Calculated properties

r2SCAN+rVV10 gives a (331)-oriented cubic KNa2Sb surface in #225 a specific surface energy of 0.45 J/m^2. r²SCAN predicts that Sc2Co5NiB in I4mm has a ΔH_f of -0.25 eV atom⁻¹. r²SCAN gives monoclinic Sc2Ga4O9 in #12 a volume per atom of 11.4 A^3/atom. r²SCAN predicts that CsRbZn8Sb2Te6O32 in P-1 has a formation energy with respect to competing phases of 65 meV atom⁻¹. r2SCAN+rVV10 predicts that BaAuInS3 in Cmcm has a ρ of 6.04 g/cm3, a formation energy with respect to competing phases of 149 meV atom⁻¹ and a cohesive energy of the solid of 4.06 eV atom⁻¹. the study of a defect (r2SCAN+rVV10, against HSE06's band edges, with one trapped carrier's self-interaction removed) predicts that Na on Sr's site in Sr3TeSe2 in P-3m1 has a formation energy of the defect with the Fermi level at mid-gap, under growth conditions that favour it of -0.03 eV. r²SCAN gives the (001) surface of Co6Pt18BP3 in P4/mmm a ΔE_H2O* (r2SCAN) of -0.60 eV, a ΔE_NH3* (r2SCAN) of -1.37 eV and an E_ads(H2O) − E_ads(NH3) (r2SCAN) of 0.76 eV. r²SCAN predicts that a (132)-oriented monoclinic Mg4MnTaN6 surface in #12 has a work function φ of 4.15 eV. r2SCAN+U gives Lu2MgNiO6 in P21/c a calculated band gap of 1.92 eV. HSE06 predicts that BiAuCl4 in P4122 has a calculated band gap of 3.57 eV. r²SCAN predicts that monoclinic Fe2Ni3 in #12 has a net spin moment of 1.59 μB/atom. When Fe0.4Ni0.6 (alloy, Fm-3m) is measured, the saturation moment per atom is 1.45 μB. r²SCAN gives Bi3Sc2Al3O12 in Ia-3d a ΔH_f of -2.67 eV atom⁻¹. HSE06+D3 gives hexagonal MgSe in #194 a ΔH_f of -1.38 eV atom⁻¹. Experiment gives MgSe (phase not stated) a formation enthalpy of -272.9 kJ/mol. G0W0 with spin-orbit coupling gives monoclinic Y2Se3 in #12 a calculated band gap of 2.46 eV. r²SCAN gives monoclinic LaAu3O6 in #15 a compression modulus of 100 GPa. r²SCAN gives hexagonal YHfN2 in #194 (remark: the magnetic order is undecided) a net spin moment of 0.04 μB/atom.